Relaxed structures from a DFT study of interstitial H near the interface of Si3N4 on Si(111)

They can include metastable forms and reference structures, such as a clean host or a free molecule. Learned potentials proposed many of the starting structures, and made any amorphous part.

A periodic cell (H26N83Si172, charge +1), relaxed in r2SCAN:
281
Lattice="11.5491 0 0 0 13.3358 0 -0.9832 0.6514 26.3475" pbc="T T T"
Si 7.46 6.556 0.439
Si 11.204 6.713 0.486
Si 1.668 3.318 0.632
Si 3.66 6.986 0.601
Si 1.797 10.259 0.592
Si 10.896 0.502 0.742
Si 5.352 3.662 0.748
Si 5.721 10.193 0.717
Si 3.798 0.18 0.804
Si 9.391 3.444 0.936
Si 9.348 10.227 0.901
Si 7.535 0.165 1.083
Si 1.705 5.684 1.167
Si 11.36 9.037 1.268
Si 1.675 12.549 1.296
Si 7.506 8.86 1.393
Si 3.682 9.17 1.472
Si 3.611 2.38 1.616
Si 7.345 2.482 1.603
Si 9.356 5.71 1.578
Si 5.495 5.826 1.561
Si 5.617 12.344 1.663
Si 11.339 2.497 1.799
Si 9.422 12.366 1.855
Si 1.706 5.715 3.661
Si 11.358 9.055 3.712
Si 7.471 9.005 3.8
Si 3.643 9.105 3.823
Si 1.626 12.501 3.763
Si 3.614 2.418 3.949
Si 7.433 2.447 3.944
Si 9.377 5.749 3.919
Si 5.545 5.792 3.912
Si 5.517 12.425 3.971
Si 11.304 2.429 4.086
Si 9.405 12.414 4.122
Si 1.714 7.933 4.536
Si 3.599 4.656 4.641
Si 9.428 7.985 4.613
Si 3.547 11.33 4.583
Si 11.36 11.266 4.641
Si 1.695 1.311 4.742
Si 5.534 1.318 4.737
Si 7.45 4.658 4.714
Si 11.339 4.681 4.663
Si 5.538 8 4.685
Si 7.434 11.249 4.663
Si 9.344 1.328 4.785
Si 1.715 7.933 6.932
Si 3.585 11.315 6.939
Si -0.236 4.646 7.024
Si 3.611 4.628 7.026
Si 5.532 7.985 7.035
Si 9.405 7.97 6.976
Si -0.2 11.309 6.997
Si 7.43 11.29 7.018
Si 1.698 1.297 7.09
Si 5.542 1.316 7.08
Si 9.352 1.305 7.124
Si 7.468 4.645 7.055
Si 1.703 10.169 7.715
Si 9.387 10.201 7.708
Si -0.241 0.202 7.846
Si 1.67 3.539 7.842
Si 3.624 6.834 7.807
Si -0.217 6.858 7.763
Si 7.462 6.872 7.784
Si 5.495 10.213 7.796
Si 3.628 13.498 7.8
Si 5.556 3.543 7.864
Si 9.381 3.528 7.867
Si 7.423 13.507 7.891
Si 1.701 10.197 10.039
Si 9.373 10.196 10.032
Si -0.216 6.837 10.106
Si 7.445 6.851 10.132
Si 3.644 13.477 10.132
Si 1.655 3.536 10.218
Si 5.588 3.533 10.246
Si 9.363 3.498 10.239
Si 3.648 6.799 10.177
Si 5.498 10.204 10.158
Si -0.239 13.566 10.218
Si 7.412 13.496 10.275
Si -0.237 9.092 10.715
Si 3.623 2.379 10.805
Si 3.566 9.038 10.836
Si 7.455 9.085 10.828
Si 9.376 5.753 10.877
Si 1.706 12.409 10.88
Si 9.387 12.381 10.882
Si 1.695 5.77 11.001
Si -0.269 2.459 11.119
Si 5.585 5.745 11.103
Si 5.481 12.369 11.115
Si 7.463 2.367 11.157
Si -0.272 9.087 12.998
Si 3.614 2.376 13.094
Si 3.476 9.045 13.147
Si 9.39 5.804 13.198
Si 7.4 9.088 13.152
Si 9.384 12.344 13.201
Si 1.675 12.461 13.218
Si 1.783 5.809 13.385
Si 5.656 5.748 13.545
Si 5.402 12.316 13.549
Si 7.486 2.315 13.624
Si -0.295 2.567 13.559
Si 9.367 8.046 13.862
Si -0.2 11.256 13.88
Si 1.678 1.383 14.014
Si 3.686 4.522 14.023
Si 5.435 8.091 13.997
Si 7.454 11.249 14.019
Si 1.525 8.057 14.068
Si -0.23 5.019 14.222
Si 3.378 11.12 14.174
Si 9.531 1.06 14.291
Si 5.335 1.229 14.274
Si 7.699 4.639 14.367
H 7.644 11.035 15.487
N 3.598 3.949 15.633
N 9.674 8.187 15.582
N 5.341 8.652 15.636
N 0.117 11.208 15.625
N 1.973 1.516 15.72
H 7.188 2.101 15.786
N 1.019 8.407 15.794
N 2.961 10.438 15.806
N -0.51 5.82 15.86
N 9.822 13.596 15.868
N 4.798 1.263 15.996
H 9.372 9.079 15.966
N 8.213 4.698 16.064
Si 3.386 2.305 16.235
H 6.075 8.292 16.243
Si -0.433 7.576 16.306
Si 1.293 10.084 16.313
H 1.548 0.862 16.382
Si 4.246 9.535 16.62
Si 10.92 12.382 16.646
Si 9.812 4.927 16.73
N 7.213 2.176 16.803
H -0.194 3.062 16.79
N 10.455 3.369 17.137
Si 4.097 4.445 17.229
N 7.009 12.967 17.232
Si 8.728 13.365 17.196
Si 5.941 1.114 17.303
Si 7.181 3.867 17.272
N 5.715 4.586 17.498
H 3.147 7.612 17.523
H 8.148 7.731 17.493
N 9.623 11.88 17.649
H 3.423 12.415 17.557
H 2.045 5.375 17.653
N 5.147 10.546 17.665
N 0.6 13.049 17.71
N 3.33 2.941 17.797
N 3.58 8.492 17.795
N 10.807 8.109 18.031
N 0.951 10.362 18.021
Si 6.548 11.471 18.003
N 2.967 5.535 18.05
H 0.22 0.504 18.226
N 9.607 5.753 18.234
Si 9.244 7.379 18.387
N 9.361 0.974 18.501
Si 9.715 2.637 18.475
N 7.785 10.312 18.483
N 3.141 12.158 18.498
N 8.214 3.542 18.688
Si 1.476 11.91 18.684
N 5.114 1.407 18.913
H 10.265 5.435 18.939
Si 0.054 9.28 19.026
Si 9.192 11.146 19.1
Si 4.375 11.147 19.158
Si 3.864 2.616 19.322
Si 4.332 8.373 19.316
N 6.029 8.082 19.365
N 5.815 12.042 19.444
H 7.22 0.956 19.457
Si 7.256 9.22 19.63
H 0.089 3.338 19.692
N -0.653 2.659 19.827
Si 3.064 5.538 19.776
Si 8.533 0.543 19.927
H 1.927 1.429 19.918
N 8.411 7.763 19.957
N 10.297 10.087 19.973
Si 5.43 13.547 20.089
Si 7.769 4.157 20.175
N 3.605 7.116 20.17
N 2.557 2.118 20.321
N 4.093 4.171 20.268
N 6.619 5.406 20.302
N 4.033 9.827 20.264
N 8.514 12.222 20.305
N 1.121 8.915 20.367
N 1.373 11.95 20.419
Si 6.781 7.008 20.456
N 1.574 5.884 20.773
H 9.002 7.884 20.789
Si 2.121 7.596 20.925
N 9.244 4.394 21.032
N 6.692 3.2 21.147
N 8.9 1.579 21.248
Si 5.506 4.415 21.23
N 7.106 9.877 21.177
N 4.205 12.881 21.179
Si 10.005 2.852 21.273
Si 1.306 10.457 21.358
N 6.355 0.623 21.48
Si 2.585 12.597 21.579
Si 10.192 9.979 21.743
Si 7.708 11.437 21.692
Si 7.343 1.885 21.953
Si 2.259 2.36 21.988
Si 3.693 9.724 22.033
N 6.473 7.332 22.13
Si 0.935 5.268 22.268
N 0.874 3.472 22.352
N 2.685 8.317 22.4
N 2.645 11.024 22.353
Si 6.499 8.953 22.52
N 0.099 10.38 22.502
Si 5.37 13.026 22.466
N 2.217 0.667 22.555
Si 9.497 4.955 22.579
N 9.08 11.002 22.56
N -0.638 5.911 22.737
N 9.648 8.526 22.716
N 5.274 4.947 22.912
N 6.502 11.867 22.944
N 5.01 9.586 23.058
N 3.404 2.79 23.222
N 9.937 3.308 23.241
H 2.888 5.609 23.345
N 8.156 5.58 23.315
H 0.202 13.812 23.331
Si 6.509 6.119 23.386
N 1.928 5.904 23.515
N 7.487 1.972 23.632
Si 10.575 7.361 23.669
Si 8.889 9.756 23.749
Si 0.01 2.905 23.789
Si 3.249 1.152 23.885
Si 2.057 7.599 23.851
N 4.819 13.818 23.856
N 0.057 1.215 23.994
N 7.246 9.478 24.037
Si 4.448 3.885 24.074
Si 5.941 10.652 24.062
N 0.464 8.172 24.151
Si 0.165 9.898 24.159
Si 6.141 1.381 24.555
Si 8.793 2.674 24.566
N 10.139 10.072 24.873
H 2.024 11.147 24.884
N 5.398 2.821 25.031
Si 8.37 5.813 25.012
H 3.912 8.326 25.039
N 6.752 6.533 25.12
N 9.722 6.919 25.16
N 3.054 7.814 25.223
N 1.114 10.835 25.204
H 10.046 11.016 25.231
H 4.937 12.232 25.226
N 2.495 0.926 25.405
N 0.554 3.128 25.424
N 3.971 4.788 25.436
H 3.606 5.729 25.35
N 5.043 11.227 25.373
Si 0.812 1.354 25.511
H 6.113 3.397 25.473
N 8.512 4.153 25.518
N 9.374 1.508 25.578
H 7.819 13.725 25.576
H 8.169 11.288 25.827
N 6.811 13.784 25.765

A periodic cell (H26N83Si172, charge -1), relaxed in r2SCAN:
281
Lattice="11.5491 0 0 0 13.3358 0 -0.9832 0.6514 26.3475" pbc="T T T"
Si 7.442 6.566 0.46
Si 11.19 6.722 0.501
Si 1.614 3.239 0.567
Si 3.615 6.996 0.62
Si 1.759 10.342 0.594
Si 5.695 10.203 0.735
Si 3.655 0.171 0.766
Si 10.908 0.383 0.818
Si 5.307 3.667 0.76
Si 9.373 3.425 0.937
Si 9.321 10.258 0.951
Si 7.415 0.15 1.122
Si 1.673 5.632 1.147
Si 1.454 12.655 1.133
Si 11.347 9.06 1.29
Si 7.485 8.872 1.414
Si 3.63 9.201 1.461
Si 3.567 2.364 1.587
Si 7.3 2.482 1.593
Si 9.335 5.697 1.575
Si 5.464 5.833 1.563
Si 5.479 12.355 1.659
Si 11.288 2.439 1.784
Si 9.301 12.413 1.901
Si 1.687 5.687 3.65
Si 11.341 9.05 3.734
Si 1.625 12.396 3.714
Si 7.46 8.985 3.82
Si 3.638 9.104 3.825
Si 3.573 2.371 3.927
Si 7.415 2.42 3.938
Si 9.369 5.719 3.92
Si 5.524 5.766 3.916
Si 5.476 12.391 3.975
Si 11.31 2.386 4.073
Si 9.386 12.382 4.157
Si 1.706 7.913 4.522
Si 3.576 4.613 4.628
Si 9.419 7.957 4.619
Si 3.518 11.309 4.643
Si 1.677 1.209 4.718
Si 5.507 1.292 4.719
Si 7.435 4.63 4.708
Si 11.331 4.637 4.66
Si 5.519 7.976 4.687
Si 7.407 11.234 4.678
Si 11.354 11.253 4.677
Si 9.336 1.306 4.778
Si 1.706 7.914 6.925
Si -0.245 4.623 7.021
Si 3.595 4.601 7.017
Si 9.394 7.945 6.983
Si 5.521 7.963 7.04
Si -0.235 11.271 7.016
Si 3.595 11.271 6.973
Si 7.406 11.26 7.033
Si 1.685 1.268 7.063
Si 5.525 1.289 7.067
Si 9.341 1.284 7.119
Si 7.457 4.62 7.052
Si 1.687 10.147 7.724
Si 9.362 10.171 7.734
Si 1.659 3.505 7.837
Si -0.223 6.835 7.762
Si 3.611 6.808 7.803
Si 7.451 6.847 7.786
Si 5.488 10.179 7.839
Si -0.251 13.512 7.841
Si 3.613 13.47 7.796
Si 5.543 3.516 7.855
Si 9.371 3.504 7.866
Si 7.41 13.486 7.886
Si 1.692 10.174 10.046
Si -0.22 6.82 10.105
Si 7.441 6.831 10.135
Si 9.355 10.168 10.053
Si 3.639 13.459 10.127
Si 1.65 3.517 10.213
Si 5.581 3.513 10.239
Si 9.358 3.481 10.239
Si 3.64 6.779 10.174
Si 5.5 10.173 10.189
Si -0.246 13.547 10.213
Si 7.404 13.479 10.272
Si -0.246 9.073 10.727
Si 3.617 2.36 10.806
Si 3.558 9.016 10.847
Si 9.374 5.736 10.881
Si 7.451 9.057 10.863
Si 1.701 12.392 10.881
Si 9.379 12.362 10.884
Si 1.688 5.751 11.002
Si -0.273 2.44 11.118
Si 5.58 5.726 11.1
Si 5.475 12.352 11.118
Si 7.459 2.35 11.155
Si -0.27 9.076 13.009
Si 3.617 2.368 13.094
Si 9.395 5.796 13.203
Si 3.48 9.033 13.156
Si 7.403 9.069 13.181
Si 9.385 12.334 13.204
Si 1.679 12.454 13.22
Si 1.784 5.803 13.386
Si 5.658 5.737 13.541
Si 7.49 2.307 13.624
Si -0.29 2.558 13.558
Si 5.404 12.309 13.551
Si 9.373 8.034 13.881
Si -0.196 11.249 13.884
Si 1.684 1.377 14.022
Si 3.688 4.518 14.018
Si 5.436 8.076 14.015
Si 7.456 11.239 14.028
Si 1.53 8.05 14.08
Si -0.225 5.013 14.232
Si 3.382 11.113 14.177
Si 9.538 1.053 14.292
Si 5.34 1.222 14.277
Si 7.703 4.634 14.369
H 7.641 11.032 15.497
N 3.605 3.955 15.632
N 9.684 8.178 15.601
N 0.124 11.204 15.629
N 1.984 1.52 15.727
N 5.331 8.625 15.657
H 7.189 2.121 15.787
N 1.029 8.405 15.807
N 2.969 10.437 15.813
N -0.501 5.82 15.872
N 9.836 13.597 15.871
N 4.806 1.264 15.999
H 9.375 9.067 15.985
N 8.218 4.705 16.066
Si 3.399 2.313 16.236
Si -0.421 7.574 16.323
H 6.05 8.247 16.271
Si 1.302 10.085 16.32
H 1.56 0.869 16.393
Si 4.252 9.537 16.633
Si -0.616 12.383 16.649
Si 9.814 4.934 16.738
N 7.213 2.193 16.805
H -0.192 3.076 16.808
N 10.45 3.375 17.143
Si 4.105 4.46 17.226
N 7.026 12.975 17.22
Si 8.745 13.368 17.2
Si 5.953 1.122 17.305
Si 7.184 3.881 17.28
N 5.723 4.612 17.489
H 3.159 7.622 17.547
H 8.167 7.762 17.511
H 3.439 12.405 17.549
H 2.054 5.398 17.656
N 5.161 10.552 17.666
N 9.638 11.886 17.654
N 0.615 13.054 17.708
N 3.35 2.955 17.795
N 3.584 8.507 17.816
N 2.978 5.553 18.049
N 10.824 8.111 18.045
N 0.96 10.371 18.024
Si 6.565 11.476 17.995
H 0.233 0.509 18.224
N 9.6 5.763 18.238
Si 9.257 7.391 18.405
N 9.369 0.982 18.501
Si 9.715 2.647 18.488
N 7.801 10.319 18.486
N 3.158 12.161 18.494
N 8.21 3.55 18.698
Si 1.493 11.918 18.688
N 5.128 1.42 18.913
H 10.193 5.406 18.98
Si 0.069 9.291 19.036
Si 9.206 11.156 19.109
Si 4.396 11.164 19.17
Si 3.878 2.633 19.324
Si 4.351 8.39 19.331
H 7.23 0.958 19.431
N 6.046 8.091 19.366
N 5.838 12.059 19.428
Si 7.269 9.232 19.639
H 0.094 3.346 19.696
N -0.655 2.677 19.831
Si 3.075 5.559 19.778
Si 8.535 0.556 19.931
H 1.957 1.428 19.918
N 8.424 7.773 19.973
N 10.311 10.095 19.976
Si 5.459 13.559 20.087
Si 7.77 4.164 20.193
N 3.627 7.131 20.181
N 2.567 2.141 20.306
N 4.105 4.191 20.264
N 6.621 5.416 20.309
N 4.058 9.844 20.276
N 8.529 12.234 20.306
N 1.143 8.938 20.369
N 1.392 11.968 20.419
Si 6.788 7.018 20.469
N 1.58 5.921 20.755
H 9.009 7.894 20.811
Si 2.14 7.619 20.931
N 9.248 4.421 21.025
N 8.905 1.604 21.236
N 6.694 3.212 21.177
Si 5.508 4.433 21.249
N 7.105 9.896 21.178
N 4.241 12.871 21.167
Si 10.014 2.876 21.291
Si 1.321 10.481 21.367
N 6.398 0.619 21.465
Si 2.616 12.621 21.578
Si 10.208 9.982 21.75
Si 7.723 11.452 21.7
Si 7.361 1.892 21.975
Si 2.272 2.389 21.981
N 6.473 7.354 22.136
Si 3.705 9.747 22.051
Si 0.937 5.295 22.248
N 0.887 3.519 22.297
N 2.699 8.341 22.406
N 2.66 11.049 22.352
N 2.272 0.694 22.523
Si 6.503 8.974 22.529
N 0.114 10.388 22.505
Si 5.4 13.044 22.467
Si 9.494 4.968 22.585
N 9.096 11.008 22.556
N -0.638 5.928 22.726
N 9.658 8.535 22.711
N 5.266 4.986 22.914
N 6.527 11.88 22.949
N 5.016 9.612 23.084
H 0.065 13.856 23.108
N 3.413 2.828 23.206
N 9.937 3.327 23.217
H 2.895 5.63 23.32
N 8.155 5.599 23.319
Si 6.512 6.14 23.402
N 1.937 5.928 23.49
N 7.529 1.944 23.649
Si 0.026 2.927 23.731
Si 10.575 7.365 23.675
Si 8.901 9.762 23.749
N 0.051 1.251 23.791
N 4.856 13.884 23.811
Si 3.274 1.179 23.878
Si 2.061 7.614 23.857
N 7.261 9.487 24.029
Si 4.443 3.913 24.078
N 0.466 8.178 24.143
Si 5.962 10.674 24.079
Si 0.174 9.905 24.171
Si 6.155 1.412 24.563
Si 8.84 2.628 24.61
N 10.143 10.071 24.873
H 1.998 11.214 24.883
N 5.441 2.875 25.005
Si 8.373 5.805 25.027
N 6.753 6.536 25.133
H 3.918 8.298 25.076
N 9.72 6.925 25.161
N 3.039 7.817 25.24
N 1.125 10.82 25.21
N 0.54 3.086 25.349
H 10.043 10.999 25.269
N 2.497 0.941 25.351
Si 0.737 1.213 25.369
H 6.153 3.459 25.44
N 3.948 4.797 25.44
H 3.54 5.72 25.362
N 5.149 11.292 25.412
N 8.523 4.141 25.514
H 5.495 12.259 25.49
N 9.395 1.463 25.623
H 7.78 13.738 25.651
N 6.759 13.787 25.793
H 8.164 11.285 25.86

A periodic cell (H26N83Si172, charge +1), relaxed in r2SCAN:
281
Lattice="11.5491 0 0 0 13.3358 0 -0.9832 0.6514 26.3475" pbc="T T T"
Si 7.412 6.581 0.414
Si 11.133 6.702 0.48
Si 3.609 6.937 0.578
Si 1.783 10.209 0.608
Si 11.155 0.41 0.669
Si 5.68 10.235 0.701
Si 3.596 0.272 0.778
Si 1.543 3.408 0.786
Si 5.229 3.566 0.889
Si 9.33 10.265 0.888
Si 7.457 0.186 1.136
Si 9.23 3.47 1.052
Si 1.629 5.736 1.262
Si 11.319 9.022 1.255
Si 1.577 12.484 1.305
Si 7.472 8.903 1.385
Si 3.675 9.131 1.443
Si 5.449 5.794 1.513
Si 9.285 5.737 1.612
Si 5.469 12.407 1.608
Si 7.226 2.447 1.693
Si 3.435 2.384 1.799
Si 11.195 2.427 1.79
Si 9.425 12.457 1.757
Si 1.659 5.733 3.723
Si 11.322 9.043 3.711
Si 1.635 12.438 3.744
Si 7.448 9.004 3.795
Si 3.631 9.078 3.808
Si 5.512 5.756 3.892
Si 9.334 5.755 3.95
Si 5.487 12.412 3.935
Si 7.362 2.426 4.02
Si 9.418 12.416 4.047
Si 3.549 2.406 4.095
Si 11.267 2.412 4.086
Si 1.685 7.947 4.559
Si 9.397 7.986 4.635
Si 3.543 11.298 4.595
Si 7.43 11.263 4.616
Si 11.344 11.253 4.636
Si 7.411 4.649 4.738
Si 3.559 4.665 4.683
Si 11.296 4.665 4.679
Si 5.518 7.973 4.668
Si 1.628 1.248 4.768
Si 5.483 1.277 4.792
Si 9.31 1.305 4.79
Si 1.689 7.931 6.949
Si 3.574 11.289 6.945
Si 11.282 4.626 7.04
Si 5.511 7.964 7.025
Si 9.377 7.958 6.996
Si -0.229 11.292 6.992
Si 7.417 11.286 6.988
Si 1.657 1.267 7.112
Si 5.508 1.288 7.124
Si 9.323 1.284 7.133
Si 3.586 4.625 7.059
Si 7.436 4.631 7.078
Si 1.68 10.163 7.723
Si 9.362 10.191 7.709
Si -0.241 6.841 7.773
Si 3.599 6.832 7.821
Si 7.432 6.858 7.8
Si 5.489 10.197 7.785
Si 3.593 13.47 7.821
Si 1.644 3.517 7.852
Si 5.527 3.524 7.886
Si 9.35 3.506 7.881
Si -0.277 13.511 7.866
Si 7.401 13.485 7.908
Si 1.685 10.185 10.044
Si 9.356 10.18 10.033
Si -0.234 6.816 10.118
Si 7.415 6.833 10.148
Si 1.642 3.515 10.228
Si 3.626 6.79 10.184
Si 5.492 10.189 10.154
Si -0.263 13.543 10.233
Si 3.624 13.458 10.151
Si 5.568 3.51 10.267
Si 9.341 3.477 10.255
Si 7.398 13.477 10.293
Si -0.253 9.075 10.714
Si 3.606 2.358 10.836
Si 3.556 9.029 10.834
Si 7.444 9.069 10.833
Si 9.351 5.738 10.88
Si 1.687 12.391 10.892
Si 9.368 12.356 10.9
Si 1.683 5.75 11.013
Si -0.282 2.438 11.123
Si 5.55 5.723 11.116
Si 5.467 12.352 11.126
Si 7.445 2.348 11.183
Si -0.274 9.066 12.998
Si 3.606 2.343 13.131
Si 3.479 9.037 13.144
Si 9.353 5.794 13.2
Si 7.397 9.07 13.154
Si 9.382 12.323 13.216
Si 1.674 12.44 13.224
Si 1.78 5.788 13.4
Si -0.296 2.558 13.553
Si 5.599 5.721 13.556
Si 5.402 12.302 13.563
Si 7.473 2.299 13.658
Si 9.366 8.037 13.87
Si -0.195 11.233 13.884
Si 1.666 1.355 14.029
Si 5.433 8.069 13.99
Si 7.449 11.228 14.03
Si 3.649 4.469 14.095
Si 1.533 8.043 14.065
Si -0.25 5.015 14.196
Si 3.39 11.106 14.178
Si 9.54 1.049 14.289
Si 5.319 1.201 14.328
Si 7.636 4.651 14.364
H 7.633 11.007 15.499
N 9.687 8.21 15.586
N 5.37 8.636 15.624
N 0.157 11.191 15.62
N 1.95 1.452 15.739
N 3.548 3.871 15.702
H 7.12 2.161 15.804
N -0.54 5.844 15.815
N 1.044 8.402 15.789
N 3.002 10.423 15.811
N 9.859 13.556 15.842
H 9.381 9.101 15.967
N 4.778 1.216 16.057
N 8.086 4.811 16.066
H 6.102 8.259 16.223
Si 3.344 2.23 16.311
Si -0.418 7.588 16.299
Si 1.333 10.075 16.315
H 1.538 0.767 16.379
H -0.313 3.124 16.618
Si 9.727 4.981 16.637
Si 4.295 9.526 16.62
Si -0.571 12.372 16.643
N 7.152 2.248 16.819
N 10.265 3.348 16.809
N 7.049 12.984 17.232
Si 8.775 13.315 17.175
Si 7.105 3.934 17.296
Si 4.031 4.378 17.297
Si 5.949 1.13 17.351
H 3.194 7.602 17.515
H 8.191 7.762 17.513
N 5.633 4.614 17.557
N 9.684 11.864 17.642
H 3.517 12.404 17.567
H 1.98 5.348 17.703
N 5.222 10.528 17.654
N 0.661 13.031 17.709
N 3.643 8.472 17.795
N 3.263 2.85 17.894
N 10.855 8.114 18.033
N 1.003 10.366 18.017
Si 6.617 11.467 17.991
N 2.916 5.487 18.067
H 0.333 0.533 18.186
Si 9.646 2.671 18.247
N 9.631 5.76 18.18
N 9.399 0.996 18.408
Si 9.294 7.387 18.389
N 7.859 10.323 18.493
N 3.223 12.125 18.499
N 8.203 3.586 18.659
Si 1.554 11.911 18.69
H 10.319 5.416 18.843
N 5.136 1.401 18.989
Si 0.112 9.287 19.026
H 0.137 3.496 19.111
Si 9.263 11.161 19.111
Si 4.459 11.118 19.152
N 6.114 8.084 19.349
Si 4.411 8.337 19.306
N -0.584 2.833 19.371
N 5.898 12.025 19.44
H 7.366 1.035 19.489
Si 3.751 2.493 19.451
Si 7.328 9.235 19.643
H 1.602 2.026 19.795
Si 3.067 5.517 19.778
Si 8.711 0.613 19.918
N 8.48 7.764 19.97
N 10.362 10.096 19.984
Si 5.594 13.54 20.11
Si 7.882 4.151 20.203
N 3.688 7.077 20.161
N 4.087 4.105 20.291
N 6.691 5.394 20.303
N 4.126 9.788 20.26
N 8.626 12.275 20.295
Si 6.854 7.003 20.434
N 1.197 8.935 20.351
N 1.482 11.941 20.423
N 2.381 1.941 20.452
N 1.557 5.965 20.659
H 9.074 7.867 20.8
Si 2.178 7.601 20.875
Si 10.472 3.038 20.983
N 9.371 4.397 21.039
N 9.201 1.733 21.162
N 6.793 3.208 21.198
Si 5.553 4.389 21.159
N 7.186 9.922 21.183
N 4.375 12.928 21.218
Si 1.379 10.46 21.353
N 6.614 0.594 21.483
Si 2.744 12.553 21.563
Si 7.787 11.505 21.693
N 0.487 3.562 21.752
Si 10.249 10.001 21.753
Si 7.61 1.916 21.915
Si 3.761 9.659 22.028
Si 1.659 2.143 22.114
Si 0.787 5.255 22.052
N 6.53 7.363 22.099
N 2.745 10.968 22.32
N 2.743 8.246 22.392
Si 6.581 8.981 22.513
N 0.175 10.348 22.505
Si 5.534 13.1 22.479
Si 9.528 4.903 22.639
N -0.689 5.991 22.647
N 9.153 11.054 22.572
N 9.663 8.568 22.729
N 2.383 13.799 22.66
N 5.214 5.023 22.839
H 2.839 5.615 22.936
N 6.579 11.889 23.001
N 5.075 9.57 23.065
N 0.431 1.665 23.328
N 8.109 5.521 23.315
N 1.903 5.774 23.319
Si 6.516 6.155 23.334
N 3.046 2.91 23.39
H 0.539 0.706 23.634
N 7.641 1.973 23.617
N 9.919 3.56 23.636
Si 10.556 7.353 23.645
N 4.96 0.687 23.788
Si 2.036 7.473 23.779
Si 8.936 9.804 23.755
Si 3.327 1.122 23.858
Si 4.426 3.962 23.941
N 7.3 9.501 24.048
N 0.477 8.111 24.146
Si 5.976 10.657 24.061
Si 0.221 9.852 24.157
Si -0.418 2.64 24.415
Si 6.234 1.588 24.507
Si 8.758 2.805 24.642
N 5.523 3.073 24.881
N 10.196 10.066 24.882
H 2.09 11.049 24.932
Si 2.293 3.094 25.037
Si 8.299 5.788 25.007
H 3.958 7.908 25.008
N 6.683 6.543 25.089
H 6.254 3.707 25.225
N 9.682 6.87 25.151
N 3.01 7.591 25.194
N 1.159 10.774 25.224
H 10.142 11.007 25.256
H 5.069 12.305 25.257
N 9.958 1.776 25.402
N 0.711 3.522 25.418
N 3.49 4.426 25.445
H 3.002 5.329 25.393
N 5.09 11.293 25.364
N 2.783 1.494 25.457
H 7.592 13.439 25.537
N 8.235 4.15 25.647
N 6.911 0.8 25.812
H 8.17 11.286 25.792
